Simulation summary

HSE06 gives the (01-12) surface of SrHf(BO3)2 (space group R-3) (ending in O over B, O, O and SrHf, from the bulk band edges) a VBM depth below vacuum of 8.53 eV.